First-principles data

At the rev-vdW-DF2 level, the band of the O-H stretch of weakly hydrogen-bonded OH bonded to Si (the lower in wavenumber of 2 such; one mode per cell) at the reacting site after the step Sn-O-H* + HfCl4 → Sn-O-HfCl3* + HCl (earlier: SnCl4 binds at O-H and loses Cl as HCl, then H2O replaces the grafted group's Cl with OH, releasing HCl (three times)) on low-cristobalite SiO₂(101) (single-silanol coverage: 4.9 nm⁻²) (lateral cell size 1.6 nm²) (remark: the product may have lower forms) shows an average length of the stretching bonds of 0.979 Å.
At the r2SCAN+rVV10 level, the band of the symmetric C-H stretch of CH2 bonded to C and N (mixed with the symmetric C-H stretch of CH3 bonded to N; one mode per cell) at the reacting site before the step N-Hf(NH2)(NEtMe)2* + NH3 → N-Hf(NH2)2(NEtMe)* + HNEtMe (earlier: Hf(NEtMe)4 binds at N-H and loses NEtMe as HNEtMe, then NH3 replaces the grafted group's NEtMe with NH2, releasing HNEtMe) on β-Si3N4(0001) with 6.0 NH2 and 6.0 NH per nm² (1.5 nm² cell) shows an average length of the stretching bonds of 1.106 Å, a Cartesian spring constant between the bonded atoms along the internuclear axis of 25.8 eV/Å² and a proportion of the band due to the named motion of 66 %.
At the GGA-PBEsol level, the band of the Si-H stretch of SiH bonded to three Si (one mode per cell) at the reacting site after the step Ge2H6(g) → Ge2H5* + H* (at the two atoms of one dimer (bare Si and bare Si)) on otherwise H-covered Si(001)-2×1 (2.4 nm² cell) (remark: the product may have lower forms) shows an average length of the stretching bonds of 1.507 Å.